[RPBE] fcc Al Σ13(431)[-111] STGB (remark: the same calculation in r2SCAN missed its lab check): E_GB = 0.471 J m⁻²
[HSE06 at r2SCAN's lattice] 4H-SiC in P63mc, no. 186, C_i–Ti_Si, 4H structure, net charge -2, Cs-symmetric geometry: C-C bond distance at the defect site = 1.455 Å
[scalar-relativistic ωB97M-V] an isolated pair of neutral Zr and Tl atoms, lowest electronic state found, head-on collision, by centre-of-mass energy (remark: not checked against measurements): r_min at 300 eV = 0.984 Å, r_min at 1000 eV = 0.736 Å, r_min at 3000 eV = 0.535 Å
[ωB97M-V/SMD//B3LYP-D4 with no outer waters] aqueous conversion of [Cu(SO4)(H2O)5] (octahedral, doublet, ligand bound by 1 sulfuryl O) to [Cu(SO4)(H2O)3] (square pyramidal, doublet, ligand bound by 2 sulfuryl O), balanced by liquid water; ligand, in any protonation state: sulfate (remark: not checked against measurements): standard Gibbs free energy change at 25 °C = -1.3 kJ/mol
[RPBE//rev-vdW-DF2] elementary step Al(CH3)3* → Al(CH3)2* + CH3* over the Al/Sc termination of Al3Sc(111) after deposition of 16.4 Al atoms per nm², supercell area of 1.16 nm² (remark: the surface itself rearranges; only an estimate, as no saddle converged; the top lies below the separated reactants or products): E_TS relative to the gas-phase reactant = -0.52 eV, change in transition-state energy from the clean surface, with both energies relative to the gas = -0.62 eV
[r²SCAN] non-crystalline InGaZnO4 formed by cooling at 270 kelvin per picosecond, Zn atom (bonded to 4 O at 1.92 to 2.00 Å), pristine, quenched model 7 (remark: such values missed their lab check; a learned potential made the glass; the sign means little, as η is near 1): ⁶⁷Zn quadrupolar coupling constant C_Q = -14.0 MHz, quadrupole asymmetry parameter η = 0.91
[rev-vdW-DF2] SiC on Si-terminated tetragonal MoSi2(112) (remark: this method missed its lab check; the surface itself rearranges): formation energy (gas-phase references: CH4, SiH4, H2) = 1.32 eV
[harmonic transition-state theory on optB88-vdW//rev-vdW-DF2] loss of one H atom from adsorbed CH2CHCH2 to the Al/Ni-terminated NiAl(110) surface, leaving CH2CHCH* and H* (remark: the same calculation in rev-vdW-DF2 missed its lab check on barriers): decadic logarithm of the forward rate coefficient in s⁻¹ at 200 °C = 3.6, decadic logarithm of the forward rate coefficient in s⁻¹ at 300 °C = 5.2, decadic logarithm of the forward rate coefficient in s⁻¹ at 400 °C = 6.2, log10 of the reverse reaction rate per site in s⁻¹ at unit coverages and 300 °C = 6.8
[r2SCAN+rVV10] fluorine-passivated α-Al2O3(0001) with 15.3 fluorine atoms per nm², reaction Al* + 3 F* + 3 Hhfac(g) → Al vacancy + Al(hfac)3(g) + 3 HF(g) at a top Al atom (originally bonded to 3 O and 3 F), 1.37 nm² supercell (remark: this method missed its lab check on which materials etch): overall reaction energy, normalized per atom removed = 3.31 eV
[r²SCAN] amorphous In-Ga-Zn oxide (In:Ga:Zn = 2:1:1), O atom (bonded to 3 In and 1 Zn; 3.24 Å from the defect) at interstitial H (charge +1; as a hydroxyl; nearest metals Zn at 2.6 Å, In at 2.6 Å, In at 2.6 Å, Zn at 3.0 Å and Ga at 3.0 Å) (remark: not checked against measurements; a learned potential made the glass; without the cell's charged background, about 0.2 eV higher per unit of positive charge; with the core hole its sign may differ): initial-state ΔBE(O 1s) vs. the O mean in the defect-free film = 0.10 eV, initial-state chemical shift of the O 1s XPS binding energy from the same atom's defect-free value = 0.10 eV
[BEEF-vdW on rev-vdW-DF2 geometries] unmodified Cu2O (111) surface, ordered monolayer of the amine C6H7N (R-NH2 → RNH2*, R = phenyl), areal density 4.84 nm⁻², 3-molecule supercell (remark: this kind of calculation missed its lab check; such changes were mostly too negative; a non-stoichiometric surface may be more stable; not every molecule is bonded to the surface; includes a rearrangement of the surface): Φ_coated − Φ_uncoated (step in E_vac at zero band bending) = -1.61 eV
[optB88-vdW//rev-vdW-DF2] the reaction Al(CH3CH(CH2)CH3)Br2* → Al(CH3CH(CH2)CH3)Br* + Br* on Al-terminated Al3Ta(110) (remark: this method puts whole depositions too far uphill): energy change of the surface reaction, each species adsorbed on its own = 0.39 eV